| formula | method | shortest distance across [Å] | interface dipole [eV] |
|---|---|---|---|
| hexagonal Mg(0001) on a rhombohedral RbLuO2(10-14) substrate | r2SCAN+rVV10 | 1.98 | 2.64 |
| I41/amd Mo2N(001) on F-43m AlP(110) | r2SCAN+rVV10 | 1.96 | -1.09 |
| hexagonal Cr2AlC(0001) on an orthorhombic Sr2Si(001) substrate | r2SCAN+rVV10 | 2.50 | 2.42 |
| W(110) (Im-3m) on an orthorhombic SiSe2(110) substrate | r2SCAN+rVV10 | 2.43 | 0.684 |